First-principles data

At the TASK on r2SCAN geometries level, cubic BN (F-43m) with a 1.56% Se fraction on the N sublattice (1.3×10²¹ cm⁻³) (periodically repeated neutral dopants, lattice constants fixed at the undoped r2SCAN values, no SOC) (remark: not checked against measurements) shows a Fermi level position above the CBM (pristine host, same electron density, compensating jellium) of 0.510 eV.